| compound | symmetry | functional | result |
|---|---|---|---|
| Y$_{3}$Pd$_{2}$PtIn$_{3}$ | P-62m | r2SCAN | number of 5s electrons per indium atom in filled states 1.1; E$_{F}$-referenced center of mass of the occupied In 5s partial DOS -5.86 eV; number of 5p electrons per indium atom in filled states 2.3; E$_{F}$-referenced center of mass of the occupied In 5p partial DOS -2.50 eV |
| Ba2AlRuO6 | R-3m | r2SCAN | bulk modulus divided by modulus of rigidity 1.97; longitudinal wave velocity 6.01 km s⁻¹; shear-wave speed c$_{s}$ 3.31 km s⁻¹; mean sound speed 3.69 km s⁻¹; θ$_{Debye}$ 467 K; minimum lattice thermal conductivity 1.3 W/(m·K) |
| TaNb2B2 | P4/mbm | r2SCAN | bandgap calculated with spin–orbit coupling (SOC) 0.00 eV |
| Y$_{5}$ZnAl$_{4}$ | P4/mmm | r2SCAN | minimum yttrium–zinc bond distance d$_{min}$ 3.08 Å; minimum yttrium–aluminum bond distance d$_{min}$ 3.12 Å |